PBE predicts that Ti<sub>3</sub>CdN (Pm-3m) has an average DOS within approximately ±0.2 eV of the Fermi level of 0.817 states/eV per atom. GFN1-xTB (tight binding) gives GaAs (uniaxially strained by -1% along [110]) a strain energy of 0.610 meV/atom and a σ<sub>uniaxial</sub> (tensile > 0) of -0.811 GPa.